1. alpha-quartz silicon(IV) oxide in #154, nitrogen interstitial, q = +1, point group C1: RPBE at r2SCAN's lattice bond length N-O (at the defect) 1.223 Å
2. baddeleyite-type hafnium(IV) oxide, substitutional barium on the hafnium site complexed with substitutional nitrogen on the oxygen site, q = -1, 3-coordinate O site, point group C1: PBEsol at r2SCAN's lattice bond length N-O (at the defect) 1.493 Å